Simulation summary

At the r²SCAN+rVV10 + transition-state theory with a kT/h prefactor level, a Si dangling bond backed by two C and one N near the nitrided SiO2/4H-SiC(11-20) interface (0.6 Å into the 4H-SiC from interface 2, total charge 0, reaction: Si-H + H′2 → Si-H′ + HH′) (remark: one path at one site in one model; the same calculation in HSE06 missed its lab check) shows a lg(kf/s⁻¹), ZPE-corrected, at 125 °C of -12.4, a lg(kf/s⁻¹), ZPE-corrected, at 400 °C of -1.8, a decadic logarithm of the ZPVE-corrected rate constant of the reverse reaction in s⁻¹ at 125 °C of -20.3 and a decadic logarithm of the ZPVE-corrected rate constant of the reverse reaction in s⁻¹ at 400 °C of -6.5.
At the HISS + transition-state theory with a kT/h prefactor level, oxygen vacancy (V_O) close to the interface between amorphous HfO2 and amorphous Al2O3 (5.0 Å into the amorphous Al2O3 from interface 1, total charge +2, reaction: H in the O vacancy + H on a nearby anion → the vacancy + H2) (remark: one path at one site in one model; not checked against measurements) shows a lg(kf/s⁻¹), ZPE-corrected, at 125 °C of -2.2, a lg(kf/s⁻¹), ZPE-corrected, at 400 °C of 4.2, a decadic logarithm of the ZPVE-corrected rate constant of the reverse reaction in s⁻¹ at 125 °C of 9.4 and a decadic logarithm of the ZPVE-corrected rate constant of the reverse reaction in s⁻¹ at 400 °C of 11.1.
At the r²SCAN + transition-state theory with a kT/h prefactor level, a Si•(Si₂Ge) dangling bond near the HfO2/SiO2/Si0.75Ge0.25(001) interface with the Si0.75Ge0.25 held to the Si in-plane lattice (0.4 Å into the Si0.75Ge0.25 from interface 1, the upper (001) face of Si0.75Ge0.25 against SiO2, total charge 0, reaction: Si-H → bare Si + H on a nearby anion) (remark: one path at one site in one model; the same calculation in HSE06 missed its lab check) shows a lg(kf/s⁻¹), ZPE-corrected, at 125 °C of -19.1, a lg(kf/s⁻¹), ZPE-corrected, at 400 °C of -5.8, a decadic logarithm of the ZPVE-corrected rate constant of the reverse reaction in s⁻¹ at 125 °C of 10.6 and a decadic logarithm of the ZPVE-corrected rate constant of the reverse reaction in s⁻¹ at 400 °C of 11.8.
According to RPBE + transition-state theory with a kT/h prefactor, an O vacancy near the interface of amorphous Al2O3 on amorphous InGa3Zn2O8 (4.9 Å into the amorphous InGa3Zn2O8 from interface 1, total charge 0, reaction: the O vacancy + H2 → 2 H on its cations) (remark: one path at one site in one model; not checked against measurements) has a lg(kf/s⁻¹), ZPE-corrected, at 125 °C of 1.6, a lg(kf/s⁻¹), ZPE-corrected, at 400 °C of 6.5, a decadic logarithm of the ZPVE-corrected rate constant of the reverse reaction in s⁻¹ at 125 °C of 0.5 and a decadic logarithm of the ZPVE-corrected rate constant of the reverse reaction in s⁻¹ at 400 °C of 5.8.
At the r²SCAN+rVV10 + transition-state theory with a kT/h prefactor level, DB_N (back bonds to two Si) near the Si(110)/SiO2 interface (nitrided SiO2) (0.3 Å into the amorphous SiO2 from interface 2, total charge 0, reaction: N• + H2 → N-H + H) (remark: one path at one site in one model; the released atom ends up bonded, not free; not checked against measurements) shows a lg(kf/s⁻¹), ZPE-corrected, at 125 °C of 6.4, a lg(kf/s⁻¹), ZPE-corrected, at 400 °C of 9.3, a decadic logarithm of the ZPVE-corrected rate constant of the reverse reaction in s⁻¹ at 125 °C of -3.3 and a decadic logarithm of the ZPVE-corrected rate constant of the reverse reaction in s⁻¹ at 400 °C of 3.5.
According to r²SCAN + transition-state theory with a kT/h prefactor, an O vacancy near the interface of Al2O3 on cation-terminated In0.5Ga0.5As(001) (2.0 Å into the amorphous Al2O3 from interface 1, the upper cation-terminated (001) face of In0.5Ga0.5As against Al2O3, total charge +1, reaction: H in the O vacancy → the vacancy + H on a nearby anion) (remark: one path at one site in one model; the reactants have a lower arrangement; not checked against measurements) has a lg(kf/s⁻¹), ZPE-corrected, at 125 °C of 5.0 and a lg(kf/s⁻¹), ZPE-corrected, at 400 °C of 8.4.
According to HSE06 + transition-state theory with a kT/h prefactor, a •N≡Ga2Al center near the Si3N4 interface with polar Al0.25Ga0.75N surfaces (0.8 Å into the Al0.25Ga0.75N from interface 2, the N face, (000-1), of Al0.25Ga0.75N against Si3N4, total charge +1, reaction: N-H + H on an anion → bare N + H2) (remark: one path at one site in one model; an end point may not be fully relaxed; more than one step, with one saddle converged; the path dips below its start; a lower spin state wasn't relaxed; not checked against measurements) has a lg(kf/s⁻¹), ZPE-corrected, at 125 °C of -58.8 and a lg(kf/s⁻¹), ZPE-corrected, at 400 °C of -29.3.
At the HSE06 + transition-state theory with a kT/h prefactor level, a Si dangling bond (backed by three O) near the interface of nitrided SiO2 on Si0.75Ge0.25(110) strained to Si (6.1 Å into the amorphous SiO2 from interface 1, total charge 0, reaction: Si• + H2 → Si-H + H) (remark: one path at one site in one model; this method missed its lab check) shows a lg(kf/s⁻¹), ZPE-corrected, at 125 °C of 8.6 and a lg(kf/s⁻¹), ZPE-corrected, at 400 °C of 10.6.
According to HISS + transition-state theory with a kT/h prefactor, a Si•(Si₂Ge) dangling bond near the SiO2/Si0.5Ge0.5(001) interface with the Si0.5Ge0.5 held to the Si in-plane lattice (0.8 Å into the Si0.5Ge0.5 from interface 2, total charge 0, reaction: Si• + HF → Si-F + H) (remark: one path at one site in one model; the bonds that change differ from those named; the released atom ends up bonded, not free; not checked against measurements) has a lg(kf/s⁻¹), ZPE-corrected, at 125 °C of -3.7, a lg(kf/s⁻¹), ZPE-corrected, at 400 °C of 3.3, a decadic logarithm of the ZPVE-corrected rate constant of the reverse reaction in s⁻¹ at 125 °C of -13.4 and a decadic logarithm of the ZPVE-corrected rate constant of the reverse reaction in s⁻¹ at 400 °C of -2.4.
According to HSE06 + transition-state theory with a kT/h prefactor, host In-O bond close to the interface of an amorphous SiO2 film on amorphous InGaZnO4 (1.8 Å into the amorphous InGaZnO4 from interface 1, total charge 0, reaction: In-O + H2 → In-H + H-O) (remark: one path at one site in one model; not checked against measurements) has a lg(kf/s⁻¹), ZPE-corrected, at 125 °C of 10.0 and a lg(kf/s⁻¹), ZPE-corrected, at 400 °C of 11.4.
At the LC-ωPBE + transition-state theory with a kT/h prefactor level, a silicon dangling bond back-bonded to three nitrogen atoms near the interface of Si3N4 on polar GaN faces (1.0 Å into the amorphous Si3N4 from interface 2, the N face, (000-1), of GaN against Si3N4, total charge 0, reaction: Si• + HF → Si-F + H) (remark: one path at one site in one model; the released atom ends up bonded, not free; not checked against measurements) shows a lg(kf/s⁻¹), ZPE-corrected, at 125 °C of 9.6 and a lg(kf/s⁻¹), ZPE-corrected, at 400 °C of 11.2.
At the HSE06 + transition-state theory with a kT/h prefactor level, regular O site near the interface between amorphous InGaZnO4 and amorphous Al2O3 on top of it (1.4 Å into the amorphous Al2O3 from interface 2, total charge +1, reaction: among the atoms of O-H, a step that breaks In-O, In-O, In-O, Zn-O, O-Al, O-H, Al-O and Al-O and forms In-O, In-O, In-O, O-Al, O-Al and O-H) (remark: one path at one site in one model; a more direct path may be much lower; may include a change elsewhere in the stack; not checked against measurements) shows a lg(kf/s⁻¹), ZPE-corrected, at 125 °C of -9.7 and a lg(kf/s⁻¹), ZPE-corrected, at 400 °C of -0.2.
According to r²SCAN+rVV10 + transition-state theory with a kT/h prefactor, a regular Hf-O bond near the interface of monoclinic HfO2(001) on amorphous SiO2 (0.3 Å into the monoclinic HfO2 from interface 1, total charge 0, reaction: Hf-O + H2O → Hf-OH + H-O) (remark: one path at one site in one model; not checked against measurements) has a lg(kf/s⁻¹), ZPE-corrected, at 125 °C of -4.0, a lg(kf/s⁻¹), ZPE-corrected, at 400 °C of 3.2, a decadic logarithm of the ZPVE-corrected rate constant of the reverse reaction in s⁻¹ at 125 °C of 3.6 and a decadic logarithm of the ZPVE-corrected rate constant of the reverse reaction in s⁻¹ at 400 °C of 7.7.
According to LC-ωPBE + transition-state theory with a kT/h prefactor, a gallium dangling bond back-bonded to three nitrogen atoms near the interface of SiO2 on polar GaN faces (0.7 Å into the GaN from interface 1, the Ga face, (0001), of GaN against SiO2, total charge 0, reaction: among the atoms of Ga• + HCl, a step that breaks O-H and forms Ga-Cl) (remark: one path at one site in one model; a more direct path may be much lower; an end point may not be fully relaxed; no saddle lies above both ends; not checked against measurements) has a lg(kf/s⁻¹), ZPE-corrected, at 125 °C of 2.8 and a lg(kf/s⁻¹), ZPE-corrected, at 400 °C of 7.2.
According to RPBE + transition-state theory with a kT/h prefactor, a Si dangling bond (backed by three Si, a model of the Pb1 centre) near the interface of Si4O5N2 on Si(001) (1.0 Å into the Si from interface 2, total charge 0, reaction: Si-H + H′2 → Si-H′ + HH′) (remark: one path at one site in one model; an end point may not be fully relaxed; the same calculation in HSE06 missed its lab check) has a lg(kf/s⁻¹), ZPE-corrected, at 125 °C of -24.2, a lg(kf/s⁻¹), ZPE-corrected, at 400 °C of -8.8, a decadic logarithm of the ZPVE-corrected rate constant of the reverse reaction in s⁻¹ at 125 °C of -24.3 and a decadic logarithm of the ZPVE-corrected rate constant of the reverse reaction in s⁻¹ at 400 °C of -8.9.
At the RPBE + transition-state theory with a kT/h prefactor level, host Hf-O bond close to the interface of an amorphous HfO2 film on amorphous InGaZn4O7 (0.9 Å into the amorphous HfO2 from interface 1, total charge 0, reaction: Hf-O + H2 → Hf-H + H-O) (remark: one path at one site in one model; the reactants have a lower arrangement; not checked against measurements) shows a lg(kf/s⁻¹), ZPE-corrected, at 125 °C of 10.3 and a lg(kf/s⁻¹), ZPE-corrected, at 400 °C of 11.6.
According to HSE06 + transition-state theory with a kT/h prefactor, an O vacancy near the interface of HfO2/SiO2 on Si(001) (1.6 Å into the amorphous HfO2 from interface 2, the first interface of SiO2 with HfO2, total charge +1, reaction: H in the O vacancy → the vacancy + H on a nearby anion) (remark: one path at one site in one model; not checked against measurements) has a lg(kf/s⁻¹), ZPE-corrected, at 125 °C of -22.9, a lg(kf/s⁻¹), ZPE-corrected, at 400 °C of -8.0, a decadic logarithm of the ZPVE-corrected rate constant of the reverse reaction in s⁻¹ at 125 °C of 5.7 and a decadic logarithm of the ZPVE-corrected rate constant of the reverse reaction in s⁻¹ at 400 °C of 8.9.
At the HISS + transition-state theory with a kT/h prefactor level, oxygen vacancy (V_O) close to the interface between amorphous Al2O3 and amorphous InGaZn4O7 (0.2 Å into the amorphous InGaZn4O7 from interface 2, total charge +2, reaction: H in the O vacancy + H on a nearby anion → the vacancy + H2) (remark: one path at one site in one model; not checked against measurements) shows a lg(kf/s⁻¹), ZPE-corrected, at 125 °C of 2.8, a lg(kf/s⁻¹), ZPE-corrected, at 400 °C of 7.2, a decadic logarithm of the ZPVE-corrected rate constant of the reverse reaction in s⁻¹ at 125 °C of 1.0 and a decadic logarithm of the ZPVE-corrected rate constant of the reverse reaction in s⁻¹ at 400 °C of 6.1.
At the RPBE + transition-state theory with a kT/h prefactor level, a Ge dangling bond (backed by three Ge) near the interface of GeO2 on Ge(001) (0.9 Å into the Ge from interface 1, total charge 0, reaction: Ge-H + HF → Ge-F + H2) (remark: one path at one site in one model; not checked against measurements) shows a lg(kf/s⁻¹), ZPE-corrected, at 125 °C of -5.4, a lg(kf/s⁻¹), ZPE-corrected, at 400 °C of 2.3, a decadic logarithm of the ZPVE-corrected rate constant of the reverse reaction in s⁻¹ at 125 °C of -4.4 and a decadic logarithm of the ZPVE-corrected rate constant of the reverse reaction in s⁻¹ at 400 °C of 2.9.
According to HISS + transition-state theory with a kT/h prefactor, a regular O atom near the interface of amorphous HfO2 on amorphous InGa3Zn2O8 (1.7 Å into the amorphous InGa3Zn2O8 from interface 2, total charge +1, reaction: O-H → H on another O, sought towards the channel's middle) (remark: one path at one site in one model; not checked against measurements) has a lg(kf/s⁻¹), ZPE-corrected, at 125 °C of 7.5, a lg(kf/s⁻¹), ZPE-corrected, at 400 °C of 9.9, a decadic logarithm of the ZPVE-corrected rate constant of the reverse reaction in s⁻¹ at 125 °C of -0.7 and a decadic logarithm of the ZPVE-corrected rate constant of the reverse reaction in s⁻¹ at 400 °C of 5.1.
According to HSE06 + transition-state theory with a kT/h prefactor, an O vacancy near the o-Hf0.5Zr0.5O2(100)/a-SiO2 interface (1.8 Å into the orthorhombic Hf0.5Zr0.5O2 from interface 1, total charge 0, reaction: the O vacancy + H2 → 2 H on its cations) (remark: one path at one site in one model; an end point may not be fully relaxed; more than one step, with one saddle converged; not checked against measurements) has a lg(kf/s⁻¹), ZPE-corrected, at 125 °C of 6.7 and a lg(kf/s⁻¹), ZPE-corrected, at 400 °C of 9.5.
According to r²SCAN+rVV10 + transition-state theory with a kT/h prefactor, a regular Hf-O bond near the interface of amorphous HfO2 on monolayer WSe2 (2.4 Å into the amorphous HfO2 from interface 1, total charge 0, reaction: Hf-O + H2O → Hf-OH + H-O) (remark: one path at one site in one model; not checked against measurements) has a lg(kf/s⁻¹), ZPE-corrected, at 125 °C of 0.8 and a lg(kf/s⁻¹), ZPE-corrected, at 400 °C of 6.0.
According to HSE06 + transition-state theory with a kT/h prefactor, a regular Al-O bond near the interface of amorphous Al2O3 on bixbyite In2O3(001) (0.4 Å into the amorphous Al2O3 from interface 1, total charge 0, reaction: Al-O + H2 → Al-H + H-O) (remark: one path at one site in one model; the bonds that change differ from those named; not checked against measurements) has a lg(kf/s⁻¹), ZPE-corrected, at 125 °C of -2.2 and a lg(kf/s⁻¹), ZPE-corrected, at 400 °C of 4.2.
According to RPBE + transition-state theory with a kT/h prefactor, an O vacancy near the amorphous Al2O3/β-Ga2O3(-201) interface (1.1 Å into the amorphous Al2O3 from interface 1, total charge 0, reaction: the O vacancy + H2 → 2 H on its cations) (remark: one path at one site in one model; not checked against measurements) has a lg(kf/s⁻¹), ZPE-corrected, at 125 °C of 7.6, a lg(kf/s⁻¹), ZPE-corrected, at 400 °C of 10.0, a decadic logarithm of the ZPVE-corrected rate constant of the reverse reaction in s⁻¹ at 125 °C of -16.2 and a decadic logarithm of the ZPVE-corrected rate constant of the reverse reaction in s⁻¹ at 400 °C of -4.1.
According to r²SCAN+rVV10 + transition-state theory with a kT/h prefactor, a Si dangling bond (backed by three Si, a centre of the Pb family) near the interface of (001) silicon with a Si2N2O overlayer (0.8 Å into the Si from interface 1, total charge 0, reaction: Si-H + HF → Si-F + H2) (remark: one path at one site in one model; an end point may not be fully relaxed; not checked against measurements) has a lg(kf/s⁻¹), ZPE-corrected, at 125 °C of 10.2, a lg(kf/s⁻¹), ZPE-corrected, at 400 °C of 11.5, a decadic logarithm of the ZPVE-corrected rate constant of the reverse reaction in s⁻¹ at 125 °C of -2.7 and a decadic logarithm of the ZPVE-corrected rate constant of the reverse reaction in s⁻¹ at 400 °C of 3.9.
According to HISS + transition-state theory with a kT/h prefactor, host Hf-O bond close to the interface of an amorphous HfO2 film on amorphous In2O3 (2.0 Å into the amorphous HfO2 from interface 1, total charge 0, reaction: Hf-O + H2 → Hf-H + H-O) (remark: one path at one site in one model; an end point may not be fully relaxed; more than one step, with one saddle converged; not checked against measurements) has a lg(kf/s⁻¹), ZPE-corrected, at 125 °C of -1.5 and a lg(kf/s⁻¹), ZPE-corrected, at 400 °C of 4.6.
At the HISS + transition-state theory with a kT/h prefactor level, an O vacancy near the interface of amorphous HfO2 on amorphous In3GaZn2O8 (6.4 Å into the amorphous In3GaZn2O8 from interface 1, total charge +1, reaction: H in the O vacancy → the vacancy + H on a nearby anion) (remark: one path at one site in one model; not checked against measurements) shows a lg(kf/s⁻¹), ZPE-corrected, at 125 °C of -3.9, a lg(kf/s⁻¹), ZPE-corrected, at 400 °C of 3.2, a decadic logarithm of the ZPVE-corrected rate constant of the reverse reaction in s⁻¹ at 125 °C of 5.5 and a decadic logarithm of the ZPVE-corrected rate constant of the reverse reaction in s⁻¹ at 400 °C of 8.8.
According to RPBE + transition-state theory with a kT/h prefactor, a •N≡Ga3 center near the interface of Al2O3 on GaN(0001) (1.1 Å into the GaN from interface 2, the N face, (000-1), of GaN against Al2O3, total charge 0, reaction: N-H → bare N + H on a nearby anion) (remark: one path at one site in one model; no saddle lies above both ends; not checked against measurements) has a lg(kf/s⁻¹), ZPE-corrected, at 125 °C of -11.1 and a lg(kf/s⁻¹), ZPE-corrected, at 400 °C of -1.0.
According to HISS + transition-state theory with a kT/h prefactor, a Si dangling bond (backed by one Ge, one O and one Si) near the interface of HfO2/SiO2 on Si0.5Ge0.5(001) strained to Si (0.7 Å into the Si0.5Ge0.5 from interface 1, the upper (001) face of Si0.5Ge0.5 against SiO2, total charge 0, reaction: Si• + H2 → Si-H + H) (remark: one path at one site in one model; the released atom ends up bonded, not free; the same calculation in HSE06 missed its lab check) has a lg(kf/s⁻¹), ZPE-corrected, at 125 °C of 0.8, a lg(kf/s⁻¹), ZPE-corrected, at 400 °C of 6.0, a decadic logarithm of the ZPVE-corrected rate constant of the reverse reaction in s⁻¹ at 125 °C of 3.6 and a decadic logarithm of the ZPVE-corrected rate constant of the reverse reaction in s⁻¹ at 400 °C of 7.6.
At the r²SCAN + transition-state theory with a kT/h prefactor level, Ge dangling bond back-bonded to two Ge and one O near the SiO2/Ge(001) interface (0.6 Å into the Ge from interface 1, total charge 0, reaction: Ge• + H2 → Ge-H + H) (remark: one path at one site in one model; the released atom ends up bonded, not free; not checked against measurements) shows a lg(kf/s⁻¹), ZPE-corrected, at 125 °C of 3.8 and a lg(kf/s⁻¹), ZPE-corrected, at 400 °C of 7.7.